crystal; symmetry; case; method; remark; specific surface energy [J/m²]
HfCoNiSi2; I-4m2; (100)-oriented surface, 7.4 Å thick film; SevenNet-l3i5 (machine-learned potential); doubtful: the cells may differ in a second way, such as a distortion that only some of them made, so their differences needn't come from the stated change; 1.87